Simulation summary

optB88-vdW//rev-vdW-DF2 predicts that CH3CH(CH3)NC(CH3)N adsorbed on Al/Cu-terminated θ-CuAl2(101) (remark: the same calculation in rev-vdW-DF2 missed its lab check) has an E_form (ref. CH4(g), NH3(g), H2(g)) of 2.94 eV.

HISS predicts that a Si vacancy near the interface of HfO2/SiO2 on Si0.75Ge0.25(001) pseudomorphically strained to Si (3.1 Å into the Si0.75Ge0.25 from interface 4, the lower (001) face of Si0.75Ge0.25 against SiO2, at a site bonded to 2 Ge + 2 Si, Fermi level at the VBM of Si0.75Ge0.25, against Si) (remark: one site in one model; a nearby site is lower; a lower state of another sort isn't counted; not converged with the cell's size; not checked against measurements) has a formation energy of the +1 charge state of 3.99 eV.

DD-PBE0 gives Cl on O's site in amorphous In-Zn oxide (In:Zn = 1:5) (mean over sites, Fermi level at the conduction band minimum, against ½Cl2 and ½O2) (remark: a learned potential made the glass; not checked against measurements; some sites trap no further electrons) an energy required to form the defect in charge state +1 of 1.39 eV.

r²SCAN+rVV10//rev-vdW-DF2 predicts that atomic C adsorbed on Ru/Si-terminated CsCl-type RuSi(110) precovered with 12.3 Si per nm² (slab area 0.97 × 10⁻¹⁴ cm² per cell) (remark: the same calculation in rev-vdW-DF2 missed its lab check on clean surfaces) has an energy of formation from CH4(g) and H2(g) of 2.05 eV and a weakening of adsorption relative to the clean surface (positive if weaker) of -0.25 eV.

r²SCAN+rVV10//rev-vdW-DF2 predicts that SiIOCH(CH2N(CH3)2)(CH3) adsorbed on Ni/Si-terminated NiSi(010) (axes b < a < c) (remark: the same calculation in rev-vdW-DF2 missed its lab check; some starts fell apart, so it may be short-lived) has a formation energy (against CH4(g), NH3(g), H2O(g), SiH4(g), HI(g) and H2(g)) of 0.87 eV.

RPBE//rev-vdW-DF2 predicts that SiH2I on Si-terminated IrSi(011) (cell axes b < a < c) pre-covered with 8.3 I/nm² (slab area 1.57 × 10⁻¹⁴ cm² per cell) (remark: the same calculation in rev-vdW-DF2 missed its lab check on clean surfaces; the layer rearranges into a higher form than its reference, and a lower one may exist; an adsorbed state may be short-lived) has an E_form (ref. SiH4(g), HI(g), H2(g)) of 0.83 eV and a weakening of adsorption relative to the clean surface (positive if weaker) of 2.58 eV.

r²SCAN gives interstitial O near the interface of amorphous SiO2 on amorphous InGaZnO4 (1.8 Å into the amorphous SiO2 from interface 1, bonded to 2 Si at charge +2, bonded to 2 Si at charge -2, Fermi level at the VBM of amorphous InGaZnO4, against O2 molecules) (remark: one site in one model; not checked against measurements) a formation energy of the 0 charge state of 1.56 eV, a formation energy of the -1 charge state of 2.62 eV and a formation energy of the -2 charge state of 4.00 eV.

optB88-vdW//rev-vdW-DF2 gives CH3CCH2 on the Al-terminated (100) surface of NiAl (remark: the same calculation in rev-vdW-DF2 missed its lab check) an energy of formation from CH4(g) and H2(g) of 1.70 eV.